First-principles data

calcium tin telluride (CaSn₂Te₃) (Immm) was studied in TASK (remark: doubtful), where its mean electron effective mass equals 0.13 m_e.